{"formula": "orthorhombic CaCd3O4", "sg": "Imm2", "xc": "DFT (r2SCAN)", "shear modulus G [GPa]": 27, "E-modulus [GPa]": 75}
{"formula": "orthorhombic Mg5Ga2", "sg": "Ibam", "xc": "DFT (r2SCAN)", "density [g cm⁻³]": 3.07, "decomposition energy (negative if stable) [meV atom⁻¹]": -10, "atomization energy per atom [eV/atom]": 2.18, "density of states at the Fermi level [per eV per atom]": 0.35}
{"formula": "rhombohedral Al2Ti5N3", "sg": "R-3m", "case": "(10-11) face", "xc": "DFT (r2SCAN)", "surface energy σ [J/m2]": 2.05}
{"formula": "MoPd7", "sg": "I4/mmm", "xc": "revTPSS", "V/N [Å3/atom]": 14.6}
{"formula": "Tm3Al5O12 garnet", "xc": "DFT (r2SCAN)", "remark": "4f moments left out", "magnetic moment [μ_B/atom]": 0.00}
{"formula": "Mg4CdTe5", "sg": "I-4", "xc": "HSEsol", "remark": "without LO-TO splitting", "maximum zone-center phonon frequency (no LO-TO splitting) [cm^-1]": 267}
{"formula": "tetragonal Sc4Mg3Zn", "sg": "P4/mmm", "case": "gap: HSE06, wavelength: 365, period: 100, width: 30, height: 150", "xc": "PBEsol, with independent particles", "film n at 365 nm": 1.52, "k_film(365 nm)": 1.88}
{"formula": "ZnSc2O4 spinel", "xc": "an optimally tuned hybrid with spin-orbit coupling", "calculated Eg [eV]": 5.67}
{"formula": "tetragonal LaZrIr", "sg": "P4/nmm", "xc": "r2SCAN+D4", "majority-minus-minority spin polarisation of the current [%]": 0.00, "Fermi velocity (RMS average) [10⁵ m/s]": 4.22, "ħω_p,a [eV]": 4.33, "Drude plasma frequency for E ∥ b [eV]": 4.33, "c-axis plasma frequency [eV]": 4.87, "minimum plasma frequency over all directions [eV]": 4.33}
{"formula": "orthorhombic MnVO4", "sg": "Cmcm", "xc": "DFT (r2SCAN)", "formation energy from the elements [eV/atom]": -2.31}
{"formula": "monoclinic SnGeTe2", "sg": "Pm", "xc": "r2SCAN+rVV10 with the gap of HSE06, with independent particles", "k_film(193 nm)": 2.02, "film n at 193 nm": 0.99}
{"formula": "trigonal Fe10Al6B", "sg": "P-31m", "case": "(2-1-12) face", "xc": "DFT (r2SCAN)", "E_vac − EF [eV]": 4.31}
{"formula": "monoclinic Y4Pd2InGe4", "sg": "C2/m", "case": "(311) face", "xc": "DFT (r2SCAN)", "surface energy σ [J/m2]": 1.18}
{"formula": "ZrCu2Zn", "sg": "Fm-3m", "xc": "anisotropic Eliashberg theory in r2SCAN", "anisotropic Eliashberg Tc with the r2SCAN functional (incl. SOC correction, if any) [K]": 0.0}
{"formula": "NaPtGe3", "sg": "I4mm", "xc": "DFT (r2SCAN)", "calculated Eg [eV]": 0.00}
{"formula": "rock-salt SnTe", "xc": "r2SCAN with spin-orbit coupling", "E_inv (r2SCAN, negative for inverted bands) [eV]": -0.17}